Simulation summary

AuCa2Sb (P4/mmm, tetragonal)
functional: AM05
minimum optical phonon frequency ω_min at the Γ point (imaginary modes negative): 38.38 cm^-1

ordered Mg0.5Zn0.5KF3 (Fm-3m, cubic)
functional: DFT-PBEsol
Hill-averaged Poisson ratio: 0.273
polycrystalline longitudinal sound velocity: 6.001 km s⁻¹
polycrystalline shear wave velocity: 3.353 km s⁻¹
θ_D^el: 472.5 K